DFT results

When SrRaSTe [R3m] is calculated with rSCAN, the hole eff. mass (directional harmonic avg.) is 0.523 m_e.